formula, symmetry, system, theory, thermoelectric power (TEP) at room temperature with doping of 1e+18 per cubic centimetre [μV K⁻¹], thermoelectric power (TEP) at room temperature with doping of 1e+19 per cubic centimetre [μV K⁻¹], thermoelectric power (TEP) at room temperature with doping of 1e+20 per cubic centimetre [μV K⁻¹], thermoelectric power (TEP) at room temperature with doping of 1e+21 per cubic centimetre [μV K⁻¹]
Cu2ZnO4, I41/amd, electrons, HSE06+SOC, -683, -485, -287, -97